Simulation summary

Tl$_{2}$HfTe$_{3}$ (P2$_{1}$/m) was studied in r²SCAN, where its bulk modulus equals 24 GPa.
Ti$_{3}$GeN (Pm$\bar{3}$m) was studied in r²SCAN, where its volume equals 13.8 Å³/atom.
Within r²SCAN, a v$_\text{O}^{0}$ center in InVO$_{2}$ (C2/m) (O-rich) is found to have a defect formation energy of 4.43 eV.
The (001) facet of InNbO$_{4}$ (C2/m) was studied in r²SCAN, where its surface energy equals 0.66 J/m2.
Within r²SCAN, Li2FePd3 (P4/mmm) is found to have a largest atomic moment of 3.47 μB, a magnetisation of 0.57 T, a size of the spin polarisation at Fermi level of 54 % and a lead of parallel spins over the best other order of 4 meV per magnetic atom.
Within r2SCAN+rVV10, Nd$_{7}$Se$_{8}$ (Fm$\bar{3}$m) is found to have a density of 6.55 g/cm³, an energy above competing phases of 0 meV/atom and a states at Fermi level of 0.36 per eV per atom.
Zr3Se (P42/n) was studied in r²SCAN, where its net moment equals 0.00 μB/atom.
Within r²SCAN, La4Ga3Ge (Pmm2) is found to have a shear modulus of 31 GPa and a Young's modulus of 79 GPa.
Within G0W0 from r2SCAN, SrZrO$_{3}$ (R3m) is found to have a theoretical band gap by G0W0 of 5.62 eV.
Within r²SCAN, NbRu15B24 (P3m1) is found to have a theoretical band gap of 0.00 eV.
Within r2SCAN+rVV10, kesterite-type Cu2ZnGeS4 is found to have a shear modulus of 37 GPa and a Young's modulus of 98 GPa.
Within GGA-PBEsol, Ti2CSb (P63/mmc) is found to have a volume of 14.5 Å³/atom.